First-principles data

Calculations on HgZn3Se2Te2 (P3m1) with PBEsol yield a lowest ω_opt(Γ) (< 0 if imaginary) of 20.64 cm⁻¹.

With optB88-vdW, we obtain for monoclinic SnPtS2Te2 (No. 10) (uniaxial strain ∥ [100]: -3.6%, transverse dimensions constant) a lowest ω_opt(Γ) (< 0 if imaginary) of 72.49 cm⁻¹.

Calculations on tetragonal Ga5NAs4 (No. 119) with PBEsol yield a lowest ω_opt(Γ) (< 0 if imaginary) of 56.38 cm⁻¹.

Calculations on orthorhombic GeGa2O4 (No. 40) (-2% biaxial strain parallel to (010)) with r²SCAN yield a lowest ω_opt(Γ) (< 0 if imaginary) of 27.41 cm⁻¹, a mean clamped-ion dielectric constant of 3.583 and a static refractive index n(0) averaged over directions of 1.893.

With PET-OMat-S (machine-learned potential), we obtain for tetragonal TaZnGe2 (tantalum zinc germanide) (No. 129) a lowest ω_opt(Γ) (< 0 if imaginary) of 41.77 cm⁻¹.

Calculations on monoclinic Y3Sc2InN6 (yttrium scandium indium nitride) (No. 12) with r²SCAN yield a lowest ω_opt(Γ) (< 0 if imaginary) of 40.38 cm⁻¹.

Calculations on rhombohedral Cd2Hg2ZnS5 (cadmium mercury zinc sulfide) (No. 160) (+1.5% biaxial strain in (0001), no Poisson relaxation) with Stillinger-Weber (force field) yield a lowest ω_opt(Γ) (< 0 if imaginary) of 38.09 cm⁻¹.

With PBEsol, we obtain for monoclinic Mg2CdHgSe4 (magnesium cadmium mercury selenide) (No. 6) (+1.5% biaxial strain in (100), no Poisson relaxation) a lowest ω_opt(Γ) (< 0 if imaginary) of 23.22 cm⁻¹.

With HSE06, we obtain for cubic Cd6HfO8 (cadmium hafnium oxide) (No. 225) (with the lattice vectors of Ca6HfO8) a lowest ω_opt(Γ) (< 0 if imaginary) of 44.27 cm⁻¹.

With Stillinger-Weber (force field), we obtain for rhombohedral HgCd3S3Te (No. 160) a lowest ω_opt(Γ) (< 0 if imaginary) of 41.15 cm⁻¹.

Calculations on cubic TaIrCu4 intermetallic (No. 216) with PET-OMat-S (machine-learned potential) yield a lowest ω_opt(Γ) (< 0 if imaginary) of 100.8 cm⁻¹.

Calculations on tetragonal CaMg2Pt3 intermetallic (No. 123) (with the lattice vectors of CaMg2Au3) with r²SCAN yield a lowest ω_opt(Γ) (< 0 if imaginary) of 51.70 cm⁻¹.